First-principles data

| Compound | Symmetry | Method | Remark | Bulk modulus K [GPa] |
|---|---|---|---|---|
| ordered TiSi0.5Ge0.5 | C2/m | MACE-MPA-0 (machine-learned potential) | doubtful | 118 |
| YNb5VSn6 | Cmm2 | PET-OMAD-S (machine-learned potential) | - | 119 |